* oxygen interstitial near the heterointerface of an amorphous Al2O3 film on amorphous InGaZn4O7, within amorphous InGaZn4O7 at 0.6 Å from interface 2, bonding changes from 1 In + 1 O + 1 Zn at charge 0 to 1 Al + 2 In + 1 Zn at charge -2: r2SCAN (remark: one site in one model; a metastable level in HSE06; the glass itself may hold the carrier; not converged with the cell's size; the same calculation in HSE06 missed its lab check) E_t − E_v (0/-1), a-InGaZn4O7 0.71 eV, E_t − E_v (-1/-2), a-InGaZn4O7 0.60 eV
* O vacancy with added NH near the a-HfO2/a-InGaZn4O7 interface, a-HfO2 side of interface 1, d = 0.2 Å: HISS (remark: one site in one model; the glass itself may hold the carrier; the passivant doesn't stay bonded at the defect; includes a wider rearrangement of the stack; the same calculation in HSE06 missed its lab check) E_t − E_v (+3/0), a-InGaZn4O7 2.50 eV